DFT results

## TiNb14V in No. 123
DFT-r2SCAN results
Ti 3d PDOS at E_F (states/eV/Ti atom): 2.01
Nb 4d PDOS at E_F (states/eV/Nb atom): 1.06
V 3d PDOS at E_F (states/eV/V atom): 0.80

## CsMgMnCl6 in No. 5
r2SCAN+U+rVV10 results
valence band effective density of states N_v at room temperature: 3.6e+20 per cm³
energy offset ΔE to the next same-spin valence band: 0.56 eV
separation of the valence-band edges of the two spin channels: 0.65 eV

## calcite CaCO3 in No. 167
DFT-r2SCAN results
Pugh ratio (K/G): 2.49
P-wave velocity V_P: 6.86 km s⁻¹
transverse sound velocity: 3.51 km s⁻¹
average acoustic velocity: 3.93 km s⁻¹
Debye temperature θ_D: 508 K
minimum lattice thermal conductivity: 1.5 W/(m·K)
lab value: longitudinal speed of sound = 6.53 km/s (calcite), transverse speed of sound = 3.425 km/s (calcite, 298 K, Hill average from measured single-crystal stiffnesses, ultrasonic pulse), Debye temperature = 487 K (from elastic constants)

## LiAg2ScF6 in No. 14
DFT-r2SCAN results
E_form: -2.81 eV atom⁻¹